First-principles data

cadmium manganite (I4$_{1}$/amd, no. 141) by r2SCAN+U+rVV10 => magnetization M 0.00 μ_B/atom
ZnMoCl$_{4}$ (C2/m, no. 12) by r2SCAN+U+rVV10 => magnetization M 0.00 μ_B/atom
tantalum borate (I4$_{1}$/a, no. 88) by r2SCAN+rVV10 => magnetization M 0.00 μ_B/atom
TiMoCN (R3m, no. 160) by r2SCAN meta-GGA => magnetization M 0.00 μ_B/atom